crystal	system	method	remark	result
gaseous phosphorus pentafluoride (PF5)	P atom (bonded to 5 F), free gas-phase molecule	r2SCAN+rVV10	-	min. P-F bond distance 1.54 Å; maximum bond distance r_max(P–F) 1.58 Å
OH-terminated α-cristobalite SiO₂(101) bearing 4.9 single Si–OH groups per square nanometer	P atom (bonded to 5 F, and to O of the surface) of intact adsorbed PF5, surface coverage 0.61 nm⁻²	r2SCAN+rVV10	at best metastable, as a reacted form is lower	min. P-F bond distance 1.55 Å; maximum bond distance r_max(P–F) 1.62 Å; r(P_ads–O_surf) 1.97 Å; vertical distance above the highest heavy atom of the adsorbate-free surface 1.8 Å